{"compound": "Zr2Hf2CN2", "space_group": "No. 160", "system": "+1.5% biaxial strain parallel to (0001)", "method": "PW91", "DOS near EF (about ±0.2 eV) [states/eV per atom]": 0.439}
{"compound": "BiZnPbBr", "space_group": "No. 187", "method": "rev-vdW-DF2", "DOS near EF (about ±0.2 eV) [states/eV per atom]": 0.288}
{"compound": "TiTaC2", "space_group": "No. 186", "system": "under an applied pressure of 5 GPa", "method": "r2SCAN meta-GGA", "DOS near EF (about ±0.2 eV) [states/eV per atom]": 0.464}
{"compound": "Sb2B3N5", "space_group": "R3m", "system": "at 2.5 GPa", "method": "DFT (PBEsol)", "DOS near EF (about ±0.2 eV) [states/eV per atom]": 0.264}
{"compound": "TiVSi4", "space_group": "No. 38", "method": "MS2", "DOS near EF (about ±0.2 eV) [states/eV per atom]": 0.441}
{"compound": "BiCd2", "space_group": "No. 194", "system": "under an applied pressure of 1.5 GPa", "method": "PBE+SOC", "remark": "doubtful", "DOS near EF (about ±0.2 eV) [states/eV per atom]": 0.509}
{"compound": "CuAl2", "space_group": "No. 123", "method": "r2SCAN+rVV10", "DOS near EF (about ±0.2 eV) [states/eV per atom]": 0.262}
{"compound": "Ni3PtRu3Fe", "space_group": "No. 115", "method": "DFT (PBEsol)", "DOS near EF (about ±0.2 eV) [states/eV per atom]": 1.104, "spin polarization ratio near the Fermi energy [%]": -5.92, "largest on-site spin moment [Bohr magnetons]": 2.215}
{"compound": "Al3Mn", "space_group": "No. 221", "method": "LDA (VWN)", "DOS near EF (about ±0.2 eV) [states/eV per atom]": 0.574, "mean carrier speed at the Fermi energy [10⁵ m/s]": 4.035, "spin polarization ratio near the Fermi energy [%]": -39.40, "largest on-site spin moment [Bohr magnetons]": 1.919}
{"compound": "FeB-type PtY", "method": "r2SCAN meta-GGA", "DOS near EF (about ±0.2 eV) [states/eV per atom]": 0.575}
{"compound": "TiOF", "space_group": "R-3m", "method": "DFT (PBEsol)", "DOS near EF (about ±0.2 eV) [states/eV per atom]": 0.723, "spin polarization ratio near the Fermi energy [%]": 95.17, "largest on-site spin moment [Bohr magnetons]": 0.904}
{"compound": "W2MoN3", "space_group": "No. 139", "system": "under an applied pressure of 6 GPa", "method": "DFT (PBE)", "DOS near EF (about ±0.2 eV) [states/eV per atom]": 0.306}
{"compound": "AuCu3-type ScIn3", "space_group": "Pm-3m", "method": "SCAN", "remark": "doubtful", "DOS near EF (about ±0.2 eV) [states/eV per atom]": 0.477, "mean carrier speed at the Fermi energy [10⁵ m/s]": 6.206}
{"compound": "VMoSe2", "space_group": "P-3m1", "method": "r2SCAN meta-GGA", "remark": "doubtful", "DOS near EF (about ±0.2 eV) [states/eV per atom]": 0.836, "mean carrier speed at the Fermi energy [10⁵ m/s]": 3.958}
{"compound": "Pt3Zn3AlSi", "space_group": "Amm2", "method": "DFT (PBE)", "DOS near EF (about ±0.2 eV) [states/eV per atom]": 0.279}
{"compound": "BiInCu6", "space_group": "No. 25", "system": "+3.6% biaxial strain parallel to (001)", "method": "DFT (PBEsol)", "DOS near EF (about ±0.2 eV) [states/eV per atom]": 0.300}
{"compound": "Au", "space_group": "Fm-3m", "observed": "shear modulus = 28 GPa (fcc, 293 K), Young's modulus = 78 GPa (293 K), C11 = 186 GPa (fcc, single crystal, 298 K), C12 = 157 GPa (fcc)", "method": "TPSS", "DOS near EF (about ±0.2 eV) [states/eV per atom]": 0.283, "mean carrier speed at the Fermi energy [10⁵ m/s]": 13.53, "G_Hill [GPa]": 27.31, "VRH Young's modulus [GPa]": 77.67, "elastic constant C11 [GPa]": 185.2, "elastic constant C12 [GPa]": 155.7}
{"compound": "Fe3Sn", "space_group": "Fm-3m", "method": "DFT (PBEsol)", "DOS near EF (about ±0.2 eV) [states/eV per atom]": 0.853, "mean carrier speed at the Fermi energy [10⁵ m/s]": 3.306, "spin polarization ratio near the Fermi energy [%]": -34.06, "G_Hill [GPa]": 49.90, "VRH Young's modulus [GPa]": 136.5, "elastic constant C11 [GPa]": 189.7}
{"compound": "LiZrNbAg", "space_group": "Pmm2", "system": "+1% biaxial strain in the (100) plane", "method": "DFT (PBE)", "DOS near EF (about ±0.2 eV) [states/eV per atom]": 0.981, "mean in-plane normal stress in the tension-positive convention [GPa]": 1.389}
{"compound": "InAgCd2", "space_group": "No. 216", "method": "vdW-DF-cx", "DOS near EF (about ±0.2 eV) [states/eV per atom]": 0.369, "mean carrier speed at the Fermi energy [10⁵ m/s]": 12.79}
{"compound": "AsNbTe4", "system": "sheet", "method": "RPBE+SOC", "DOS near EF (about ±0.2 eV) [states/eV per atom]": 0.463}
{"compound": "ReWS2Se2", "space_group": "P3m1", "system": "at 6 GPa", "method": "rev-vdW-DF2", "DOS near EF (about ±0.2 eV) [states/eV per atom]": 0.406}
{"compound": "FeZr6Te2", "space_group": "No. 189", "system": "+3% [1-100] uniaxial strain", "method": "rev-vdW-DF2", "DOS near EF (about ±0.2 eV) [states/eV per atom]": 0.796}
{"compound": "ScTi2LaO6", "space_group": "No. 8", "method": "DFT (PBEsol)", "DOS near EF (about ±0.2 eV) [states/eV per atom]": 0.367}